{"compound": "bare Si0.5Ge0.5(100), with buckled dimers (p(2×2))", "system": "B atom (in BCl2; bonded to 2 Cl, and to Ge of the surface) of reacted BCl3 (split into BCl2 (on Ge) and Cl (on Si)), coverage 0.82 per nm²", "method": "HSE06 ΔSCF on r2SCAN+rVV10 geometries", "remark": "not checked against measurements; one random arrangement of the alloy; other products may be lower; less sure, as electrons probably drifted into a level that the hole pulls down", "core-level B 1s binding-energy shift (relative to B bonded to 3 Cl in gaseous BCl3) [eV]": -3.72}